Simulation summary

With r2SCAN, we obtain for a (001)-oriented surface of Mn2NdSiSn [I4mm] a surface energy σ of 1.3 J m⁻².
Calculations on a (20-25)-oriented surface of Ag2GaIO6 [R-3] with r2SCAN+rVV10 yield a surface energy σ of 1.0 J m⁻².
With r2SCAN, we obtain for a (110)-oriented surface of Heusler Fe2MnSi a surface energy σ of 2.3 J m⁻².
Calculations on a (101)-oriented surface of Cr2FeP3 [Pnma] with r2SCAN yield a surface energy σ of 1.7 J m⁻².
With PBEsol, we obtain for a (211)-oriented surface of BaO3Ta [Pm-3m] a surface energy σ of 1.4 J m⁻².
With r2SCAN, we obtain for a (011)-oriented surface of CoPd5Si2 [Pmn2_1] a surface energy σ of 1.6 J m⁻².
Calculations on a (100)-oriented surface of Ho2In3 [P4/m] with r2SCAN yield a surface energy σ of 1.0 J m⁻².
Calculations on the (130) surface of BaCdAs2 [Imm2] with r2SCAN yield a surface energy σ of 0.5 J m⁻².
With r2SCAN, we obtain for the (101) surface of CuSi2N3 [Imm2] (remark: may be polar) a surface energy σ of 2.3 J m⁻².
With r2SCAN, we obtain for a (10-1)-oriented surface of HLi3O5W [P-1] a surface energy σ of 0.5 J m⁻².
With r2SCAN+rVV10, we obtain for a (0001)-oriented surface of BaCl2 [P6_3/mmc] (remark: perhaps lowered by a distortion) a surface energy σ of 0.4 J m⁻².
With r2SCAN+rVV10, we obtain for a (110)-oriented surface of BCu2GaS4 [I-42m] (remark: may be polar) a surface energy σ of 0.8 J m⁻².
Calculations on the (110) surface of NbV2Mn6 [I4/mmm] with r2SCAN yield a surface energy σ of 2.0 J m⁻².
With r2SCAN, we obtain for a (101)-oriented surface of Al3CuMn2 [C2/m] a surface energy σ of 1.6 J m⁻².
Calculations on a (210)-oriented surface of LuN4O12Rb [P-42_1c] with r2SCAN yield a surface energy σ of 0.1 J m⁻².
With r2SCAN, we obtain for the (10-11) surface of Ti2Mn2GaC3 [P63/mmc] a surface energy σ of 2.0 J m⁻².